| crystal | space group | functional | result |
|---|---|---|---|
| BiSbS3 | Cm | r2SCAN+D3(BJ) | mean distance from Sb to its 3 nearest neighbours 2.558 Å |
| Fe3NiSb7As | Pm | PBE | mean distance from Sb to its 3 nearest neighbours 2.576 Å; mean distance from As to its 3 nearest neighbours 2.429 Å |